Task: estimate the r2SCAN+U result for γ-MnO(OH) (P2₁/c, monoclinic).
Answer: electron mass (at 33° from the normal to the ab plane) 1.0 m_e, electron mass (at 33° from a) 6.5 m_e and electron mass (along b) 11 m_e

Task: estimate the r2SCAN+rVV10 result for KCeSiS4 (P21/m).
Answer: electron mass (along b) 15 m_e and electron mass (along a) 17 m_e

Q: What does r2SCAN+U give for orthorhombic Sr₄CoNbO₈ (Cmmm, orthorhombic)?
A: The electron mass (along a) is 0.42 m_e and the electron mass (along c) is 0.42 m_e.

Task: estimate the r2SCAN+U result for trigonal PbCoPuO₆ (P3̄1c, trigonal).
Answer: electron mass (in the ab plane) 9.1 m_e

Q: What does r²SCAN give for monoclinic CaZnP (C2/m, monoclinic)?
A: The electron mass (at 19° from c) is 0.96 m_e, the electron mass (along b) is 1.0 m_e and the electron mass (at 19° from the normal to the bc plane) is 1.8 m_e.

Task: estimate the r2SCAN+rVV10 result for monoclinic C₆H₁₄N₄ (C2/c, monoclinic).
Answer: electron mass (at 10° from c) 2.5 m_e, electron mass (along b) 7.5 m_e and electron mass (at 10° from the normal to the bc plane) 8.5 m_e

Q: What does r2SCAN+U give for inverse spinel NiAl₂O₄ (P4₁22, tetragonal)?
A: The electron mass (along c) is 2.4 m_e.

Task: estimate the r2SCAN+U result for MnSeO4 (Cmcm).
Answer: electron mass (along a) 0.39 m_e, electron mass (along b) 0.54 m_e and electron mass (along c) 0.61 m_e